First-principles data

TaRe2Ga (P4/mmm) (on the lattice of TaMn2Ga) was studied in v2-sregTM, where its density of states within about 0.2 eV of the Fermi level equals 0.734 states/eV per atom and its mean Fermi velocity equals 4.654 10⁵ m/s.

tetragonal CrPt4CoP (P4/mmm) (on the lattice of CrPt4PdP) was studied in r2SCAN+rVV10, where its density of states within about 0.2 eV of the Fermi level equals 0.609 states/eV per atom, its spin polarisation near the Fermi level equals 51.51 % and its largest spin moment on one atom equals 3.130 μB.

monoclinic IrPb2 (C2/m) was studied in DFT-r2SCAN, where its density of states within about 0.2 eV of the Fermi level equals 0.499 states/eV per atom.

Within r2SCAN+rVV10, monoclinic Ta5Mn2 (C2/m) is found to have a density of states within about 0.2 eV of the Fermi level of 0.515 states/eV per atom.